We ran BEEF-vdW on L12 Fe₃Ga and found that its density of states within about 0.4 eV of the Fermi level is 0.603 states/eV per atom, its spin polarisation near the Fermi level is -44.11 % and its largest spin moment on one atom is 2.399 μB. When Fe3Ga (Fm-3m) is measured, the ordered moment is 1.5 μB (for Fe, 298 K, site A).
We ran rVV10 on an ultrathin sheet of monoclinic WV₃Se₈ [Cm] (layer number N = 1) and found that its density of states within about 0.2 eV of the Fermi level is 0.392 states/eV per atom, its spin polarisation near the Fermi level is 16.50 % and its largest spin moment on one atom is 0.985 μB.
We ran r2SCAN+D3(BJ) on an ultrathin sheet of monoclinic W₂Mo₃S₆Se₄ [Cm] (layer number N = 1) and found that its calculated smallest direct gap is 1.708 eV.
When SrMg4 [I4/m] is calculated with vdW-DF-cx, the calculated band gap is 0.00 eV.